DFT results

When Ni4PtGeSi2 (Pmm2) (1 + 1 superlattice) is calculated with PET-OMat-S (machine-learned potential), the V/N is 12 Å3/atom.
We ran PBEsol on monoclinic PdPtSi2 (P2_1/m) (m/n superlattice, m = 3, n = 3) (remark: doubtful: differences from other cells or methods may come from unequal k-meshes, smearings or other settings) and found that its electronic DOS in a window of about ±0.4 eV centered on the Fermi energy is 0.254 states/eV per atom.